As2Se3 (C2/m), -1% uniaxial strain along [010]
functional: r2SCAN+D3(BJ)
elastic strain energy: 0.695 meV/atom
axial stress under uniaxial loading (tensile positive): -0.943 GPa

AgC₂Se₂O₆F₆ (P1̄, triclinic)
functional: DFT-LDA
average DOS within approximately ±0.4 eV of the Fermi level: 0.166 states/eV per atom

CaLaCu₂As₂ (P3̄m1, trigonal), constrained to the CaLaPd₂As₂ lattice
functional: GGA-PBEsol
average DOS within approximately ±0.2 eV of the Fermi level: 0.328 states/eV per atom

Fe₂CoSn (F4̄3m, cubic)
functional: AM05
net magnetization: 1.3 Bohr magnetons per atom

AgYTe2 (R3m)
functional: DFT-LDA
heat of formation: -0.6 eV/atom

In₂Al₂AsSb₃ (R3m, rhombohedral)
functional: GGA-PBEsol
bulk modulus K: 50 GPa

MgCd2PbSSe3 (Pm), on the lattice of MgCd2HgSSe3
functional: r2SCAN meta-GGA
remark: without LO-TO splitting
top zone-centre optical mode: 366 cm-1

1T-PdSe₂, +1% [0001] uniaxial strain
functional: WC
average DOS within approximately ±0.2 eV of the Fermi level: 0.415 states/eV per atom
mean Fermi velocity ⟨v_F⟩: 4.993 10⁵ m/s

MoSiB₄ (P6/mmm, hexagonal)
functional: GGA-PBEsol
volume per atom: 9 Å³ per atom

AgCuZnGeSe₄ (I4̄, tetragonal)
functional: r2SCAN meta-GGA
volume per atom: 23 Å³ per atom

ordered Ba₀.₅Sr₀.₅Mg₂ (F4̄3m, cubic)
functional: GGA-PBEsol
bulk modulus K: 25 GPa

Ag₁₀PtAu (Fmmm, orthorhombic), biaxial ε_∥ = -1.5%, (100) plane
functional: GGA-PBEsol
volume per atom: 16 Å³ per atom

Sc2InAlN4 (P3m1)
functional: SCAN+rVV10
volume per atom: 14 Å³ per atom

Zr₃Mo₃N₄ (R32, rhombohedral)
functional: r2SCAN+SOC
average DOS within approximately ±0.2 eV of the Fermi level: 0.495 states/eV per atom

TaNbW₃ (I4mm, tetragonal)
functional: SevenNet-l3i5 (machine-learned potential)
elastic constant C44: 69.97 GPa
isotropic Poisson ratio (VRH): 0.384
longitudinal sound speed in the polycrystalline material: 4.644 km s⁻¹
transverse sound velocity v_t of the polycrystalline aggregate: 2.016 km s⁻¹
Debye temperature from elastic constants: 264.7 K

Zr2S (P-3m1)
functional: HSE12+SOC
average DOS within approximately ±0.2 eV of the Fermi level: 0.241 states/eV per atom
mean Fermi velocity ⟨v_F⟩: 5.207 10⁵ m/s